We ran DD-r²SCAN on Bi on B's site in cubic BAs (F-43m) (in its lowest form at each charge) (remark: not checked against measurements) and found that its isotropic principal value of the elastic dipole (positive if it expands the crystal) (charge +2, Fermi level at the valence band top) is 26.2 eV. We ran harmonic transition-state theory on optB88-vdW//rev-vdW-DF2 on the reaction W(CH3)6* → W(CH2)(CH3)5* + H* on Si-terminated tetragonal WSi2(112) precovered with 4.8 CH3 per nm² (1.24 nm² cell) (remark: the same calculation in rev-vdW-DF2 missed its lab check on clean surfaces' barriers; a lower path, on which other bonds change too, may exist; may be too fast, as any rise to the separated fragments isn't counted) and found that its log10 of the forward rate constant in s⁻¹ (200 °C) is -9.3, its log10 of the forward rate constant in s⁻¹ (300 °C) is -5.5, its log10 of the forward rate constant in s⁻¹ (400 °C) is -2.7 and its log10 of the reaction probability per collision from the gas (300 °C, if the layer doesn't block it) is -18.1. When scandium-site rhenium (Re_Sc) in cubic Sc₂O₃ (Ia-3) (Wyckoff 8a site, 6-fold coordinated by O, mean neighbour distance 2.12 Å) is calculated with HSE06, the highest stable charge is 4 e. When the reaction WF6 → WF5* + F* (dissociative adsorption) on bare, siloxane-bridged (0001) surface of α-quartz SiO₂ (lateral cell size 1.44 nm²) is calculated with transition-state theory on rev-vdW-DF2//r²SCAN+rVV10 (remark: r2SCAN+rVV10 missed its lab check on barriers; may be largely strain), the log10 of the rate of crossing the barrier in s⁻¹ (from the gas at 1 Torr, per free site, 100 °C) is -31.7, the log10 of the rate of crossing the barrier in s⁻¹ (from the gas at 1 Torr, per free site, 200 °C) is -24.8, the log10 of the rate of crossing the barrier in s⁻¹ (from the gas at 1 Torr, per free site, 300 °C) is -20.3, the log10 of the rate of crossing the barrier in s⁻¹ (from the gas at 1 Torr, per free site, 400 °C) is -17.1, the log10 of the rate constant of crossing the barrier in s⁻¹ (from the adsorbed state, 100 °C) is -23.1 and the log10 of the rate constant of crossing the barrier in s⁻¹ (from the adsorbed state, 200 °C) is -15.8.